Simulation summary

We ran r²SCAN+rVV10 on an O monovacancy near the interface of SnO(001) capped with amorphous Al<sub>2</sub>O<sub>3</sub> (6.1 Å deep in amorphous Al<sub>2</sub>O<sub>3</sub> from interface 2, site coordinated to 3 Al, E<sub>F</sub> = 0 measured from the SnO VBM, molecular O<sub>2</sub> reference) (remark: one site in one model; not converged with the cell's size; not checked against measurements) and found that its defect formation energy in charge state 0 is 6.44 eV. When Ge substituting for Y paired with N substituting for O (Ge<sub>Y</sub>–N<sub>O</sub>) in cubic yttrium oxide in No. 206 (charge +3, spin 1/2, on the Y site with 6 O at a mean 2.28 Å, about C1 symmetry, nucleus: Y with 6 O at 2.20 to 2.42 Å, 3.27 Å from the atom with the most spin) is calculated with hybrid DFT (HSE06) (remark: the isotropic part lacks core polarization), the ⁸⁹Y isotropic hyperfine coupling constant is -5.80 MHz and the Y-89 axial HFCC b (A∥ = a<sub>iso</sub> + 2b) is -0.77 MHz. We ran PBEsol on HSE06 geometries on Sn substituting for Hf paired with W substituting for Hf (Sn<sub>Hf</sub>–W<sub>Hf</sub>) in monoclinic hafnium oxide in No. 14 (charge -1, spin 1/2, about C1 symmetry, nucleus: W with 7 O at 2.03 to 2.18 Å, part of the defect and with the most spin) (remark: this charge is never the stable one; may be spin-contaminated) and found that its Voronoi atomic spin population ρ is 1.105 electrons. When a Cl atom (in Cl3W; bonded to W; one of 3 alike) of the adsorbed product of the step WCl4* → WCl3* + Cl* (earlier: WCl5 dissociates at its bond to Cl) on clean Cu(111) (adsorption density 1.14 nm⁻²) is calculated with RPBE ΔSCF on r²SCAN+rVV10 geometries (remark: its lab check passed, but had no case like this; the product may have lower forms), the Cl 2p3/2 core-level binding energy (CLBE, Fermi-level reference, aligned to one measured peak) is 198.75 eV.